First-principles data

Within hybrid DFT (HSE06), the (100) surface plane of LuB2C (Pbam) (13.3 Å thick film) (remark: doubtful: it includes the strain energy of another functional's geometry) is found to have a specific surface energy of 2.79 J m⁻². Within hybrid DFT (HSE06), a Ca-for-Yb substitution in Pd4Yb3 (R-3) (1 of 12 replaced) is found to have an average DOS within approximately ±0.4 eV of the Fermi level of 0.595 states/eV per atom. Within DFT-PBEsol, Sn substituting for S in chalcopyrite AgAlS2 (I-42d) (12.5% Sn) is found to have a length of lattice vector c of 10.45 angstrom, a mean dopant-site bond length (CN = 4) of 2.648 angstrom and a change in average atomic volume of 2.813 %. S substituting for Se in a sheet of SbSeCl (1 in 10) was studied in hybrid DFT (HSE06), where its calculated widest DOS gap near the Fermi level EF equals 1.930 eV and its calculated occupied-unoccupied gap equals 1.930 eV. Within DFT (LDA), the (001) surface plane of MoZr2Si6 (C222) (20.0 Å thick film) is found to have a workfunction of 3.76 eV. A neutral Hf vacancy in Hf4CuSi (P4/mcc) (24-atom cell, from the pure elements) was studied in MACE-MPA-0 (machine-learned potential), where its defect formation enthalpy ΔHf equals 2.98 eV. Within r2SCAN+rVV10, WNb5C2N4 (Imm2) is found to have an average DOS within approximately ±0.4 eV of the Fermi level of 0.308 states/eV per atom. Within r2SCAN+D3(BJ), Ti2NAs (R3m) is found to have an average DOS within approximately ±0.2 eV of the Fermi level of 0.181 states/eV per atom and a mean magnitude of the group velocity on the Fermi surface of 3.914 10⁵ m/s. The (001) surface of BaPdZn2 (Cmcm) (15.1 Å film) was studied in r2SCAN+SOC, where its average DOS within approximately ±0.2 eV of the Fermi level equals 0.495 states/eV per atom. Within MACE-MPA-0 (machine-learned potential), a K-for-Ba substitution in Sn4Ag3AuBa2 (C222) (1 of 6 replaced) is found to have a ΔE_sub of 1.47 eV. Nb substituting for Ti in ZrTi2N (Cmmm) (1 in 18) was studied in DFT-PBEsol, where its average DOS within approximately ±0.4 eV of the Fermi level equals 0.589 states/eV per atom. Within SOGGA, a neutral In-on-Ag antisite (site 3 of 10) in SnIn3Ag10Sb2 (Pm) (calculated in a cell of 32 atoms) is found to have an average DOS within approximately ±0.4 eV of the Fermi level of 0.333 states/eV per atom.